Simulation summary

When C₃H₆S₃ in Pmn2₁ is calculated with r2SCAN+D4, the average volume per atom is 11.4 Å3/atom.

When DySF in Pnma is calculated with GGA-PBE (remark: 4f moments left out), the net spin moment is 0.00 Bohr magnetons per atom.

When scheelite-type NaIO4 in I41/a is calculated with r²SCAN, the crystal density is 4.25 g/cm³, the E_compound − E_competing phases is 111 meV per atom and the E_coh is 2.97 eV/atom. In experiments on it, the density is 4.174 g/cm³ (H0_4, tetragonal).

When Na₃Cu₂O₄ in P2₁/c is calculated with r²SCAN, the crystal density is 3.66 g/cm³, the E_compound − E_competing phases is -4 meV per atom and the E_coh is 3.71 eV/atom.